First-principles data

Task: estimate the GGA-PBE result for Al₆PAs₃Sb₂ [#156] ((101̄0) biaxial strain, ε = -0.8%).
Answer: electron band mass 0.15 m₀

Task: estimate the GGA-PBEsol result for zinc-blende CdS [F-43m] (-2% uniaxial strain along [001]).
Answer: E_strain 0.857 meV atom⁻¹ and uniaxial tensile stress (negative in compression) -0.513 GPa